MS-PBEl run on Ti₂Ni₃PdSi₂Ge₂ [C2, No. 5] (remark: doubtful: it includes the strain energy of another functional's geometry) finished: energy of mixing ΔE_mix (reference states: TiNi₂SiGe and TiPd₂SiGe, both in space group I4mm) = 12.10 meV atom⁻¹